Bi3S4 (R-3m)
functional: r²SCAN+rVV10
remark: elastically unstable
crystal density: 6.84 g/cm^3

RhAgAsO6 (P-31c)
functional: DFT (r2SCAN)
crystal density: 6.30 g/cm^3

CoZr2PTe (P6_3/mmc)
functional: DFT (r2SCAN)
crystal density: 7.10 g/cm^3

InBi5 (Cmmm)
functional: r²SCAN+rVV10
crystal density: 10.4 g/cm^3

Au3PtSr2Ge4 (P-4m2)
functional: DFT (r2SCAN)
crystal density: 9.85 g/cm^3

Sr4NiRu3O12 (Im-3m)
functional: r²SCAN+U
crystal density: 6.19 g/cm^3

Cu17Mg7O24 (Pmm2)
functional: DFT (r2SCAN)
crystal density: 5.67 g/cm^3

Ge2Te2S (Cmc2_1)
functional: r²SCAN+rVV10
remark: elastically unstable
crystal density: 5.61 g/cm^3

Co3(C4O4)2(OH)2 (C2/m)
functional: DFT (r2SCAN)
crystal density: 2.21 g/cm^3

Ca2Si3 (Cmcm)
functional: DFT (r2SCAN)
crystal density: 2.51 g/cm^3

In5Bi3O12 (Ia-3d)
functional: DFT (r2SCAN)
crystal density: 7.97 g/cm^3

Au4AgLa2Si3 (P-4m2)
functional: DFT (r2SCAN)
crystal density: 10.3 g/cm^3

IrRh3Ba2Sb4 (P-4m2)
functional: DFT (r2SCAN)
crystal density: 9.05 g/cm^3

Sr2PtCu3As4 (P-4m2)
functional: DFT (r2SCAN)
crystal density: 7.53 g/cm^3

Ga3InY2 (Fmmm)
functional: DFT (r2SCAN)
crystal density: 6.23 g/cm^3

HfMgO3 (Cmcm)
functional: DFT (r2SCAN)
crystal density: 7.09 g/cm^3